Calculated properties

orthorhombic AuCuSn₈ (No. 21), (001)-plane biaxial strain: -0.5%; GGA-PBE (remark: doubtful); mean in-plane stress, positive in tension -0.565 GPa
monoclinic ZnSiO₃ (No. 12), (010)-plane biaxial strain: -2.4%; GGA-PBE; mean in-plane stress, positive in tension -9.805 GPa
orthorhombic Hg₂Zn₃SeTe₄ (No. 44), (001)-plane biaxial strain: +3%; GGA-PBEsol; mean in-plane stress, positive in tension 1.465 GPa
cubic ordered Ge₂.₅Si₀.₅N₄ (No. 216), (001)-plane biaxial strain: -3%; GGA-PBE; mean in-plane stress, positive in tension -14.12 GPa
hexagonal Ag₃Cu₂In (No. 187), (0001)-plane biaxial strain: -1.5%; PW91; mean in-plane stress, positive in tension -3.021 GPa
tetragonal ThIr₂Si₂ (No. 129), (001)-plane biaxial strain: -1.5%; GGA-PBEsol; mean in-plane stress, positive in tension -4.830 GPa
monoclinic SnWO₅ (No. 6), (001) plane strained biaxially by +1.5%, remaining dimensions unchanged; GGA-PBEsol; mean in-plane stress, positive in tension 5.969 GPa
ScCu2InO4 (C2/m), -2.25% biaxial strain in the (001) plane, other dimensions held; GGA-PBEsol; mean in-plane stress, positive in tension -9.405 GPa
trigonal ordered Sn₀.₃₇₅Si₀.₁₂₅Ge₀.₅ (No. 156), (112̄0)-plane biaxial strain: -1.5%; r²SCAN; mean in-plane stress, positive in tension -1.545 GPa
trigonal Ge₂Ga₂Te₅ (No. 164), (0001)-plane biaxial strain: -2.4%; rev-vdW-DF2; mean in-plane stress, positive in tension -1.980 GPa
monoclinic ordered Ge₀.₅Si₂.₅N₄ (No. 6), (001) plane strained biaxially by +1.6%, remaining dimensions unchanged; GGA-PBEsol; mean in-plane stress, positive in tension 8.348 GPa
orthorhombic ordered Ge₀.₈Si₀.₂ (No. 74), (010) plane strained biaxially by -2.25%, remaining dimensions unchanged; GGA-PBE; mean in-plane stress, positive in tension -4.197 GPa
tetragonal MoPd₂NiGe₂ (No. 115), (100)-plane biaxial strain: -0.8%; r²SCAN; mean in-plane stress, positive in tension -1.038 GPa
tetragonal Hf₂GeSiO₈ (No. 82), (100)-plane biaxial strain: -2%; GGA-PBE; mean in-plane stress, positive in tension -7.773 GPa
Cu4Mn4PAs3 (Amm2), +1% biaxial strain in the (001) plane; GGA-PBEsol (remark: not the ground state; doubtful); mean in-plane stress, positive in tension 1.192 GPa
tetragonal BaSrZr₂O₆ (No. 123), (001)-plane biaxial strain: +3.6%; GGA-PBEsol; mean in-plane stress, positive in tension 11.07 GPa
NaFeO2 (C2/m), -2% biaxial strain in the (001) plane; GGA-PBEsol (remark: doubtful); mean in-plane stress, positive in tension -5.373 GPa
orthorhombic Pt₃GeSi (No. 63), (001)-plane biaxial strain: -1%; r²SCAN; mean in-plane stress, positive in tension -1.961 GPa
trigonal Ir₂ZnSi₂ (No. 164), (0001)-plane biaxial strain: +1%; GGA-PBE (remark: doubtful); mean in-plane stress, positive in tension -0.373 GPa
Zr4CAs4 (I4/mmm), -2.4% biaxial strain in the (001) plane; GGA-PBEsol; mean in-plane stress, positive in tension -2.671 GPa
monoclinic ordered Ga₀.₅Al₀.₅Sb (No. 12), (001)-plane biaxial strain: -1%; GGA-PBE; mean in-plane stress, positive in tension -1.172 GPa
tetragonal Sr₂HfTiO₆ (No. 87), (001)-plane biaxial strain: +2.4%; GGA-PBEsol; mean in-plane stress, positive in tension 7.092 GPa
monoclinic ScCu₂AlO₄ (No. 12), (001)-plane biaxial strain: +1.5%; GGA-PBEsol; mean in-plane stress, positive in tension 4.663 GPa
tetragonal ordered K₀.₅Na₁.₅Ga₃ (No. 107), (001)-plane biaxial strain: +3%; DFT-LDA; mean in-plane stress, positive in tension 2.688 GPa